Computed values

diamond (carbon), substitutional cobalt impurity (CoC), defect conc. 1E20/cm3, q = -2, 3 unpaired e⁻, excl. free-carrier scattering
functional: r2SCAN + T-matrix and Boltzmann transport
remark: this method missed its lab check on dopants that give free carriers; leaves out scattering by the defect's spin or reorientation
lattice thermal conductivity at 300 K with a boundary scattering length of 20 nm: 61.4 W/m·K
lattice thermal conductivity at 300 K with a boundary scattering length of 100 nm: 161 W/m·K
lattice thermal conductivity at 300 K with a boundary scattering length of 1000 nm: 302 W/m·K

hydroxylated α-cristobalite SiO2(101) (single silanols, 4.9 OH/nm²), band of the symmetric C-H stretch of CH3 bonded to Mo (one mode per cell) at the reacting site after the step O-MoCl4* + AlMe3 → O-MoMeCl3* + AlMe2Cl (earlier: MoCl5 binds at O-H and loses Cl as HCl), cell area 1.6 nm²
functional: GGA-PBEsol
remark: the product may have lower forms
mean bond length ⟨r⟩ of the stretching bonds: 1.108 Å

clean W(110), ordered monolayer of the thiol C6HF5S (R-SH → RS* + ½ H2, R = pentafluorophenyl), molecules packed at 2.83 per nm², 1 to a cell
functional: rev-vdW-DF2
remark: this kind of calculation missed its lab check; a packing with broken molecules is lower, so the layer may not last
molecular layer thickness, taken as the vertical distance from the uncoated surface's top atom to the layer's top atom, H not counted: 6.1 Å

bare MgO(100), reaction MgCl2* + en(g) → MgCl2(en)* (en = ethylenediamine) at a top Mg atom (originally bonded to 5 O), 1.41 nm² cell
functional: rev-vdW-DF2//r2SCAN+rVV10
remark: not checked against measurements; a state may be metastable
reaction energy ΔE for taking up the ligand: -1.40 eV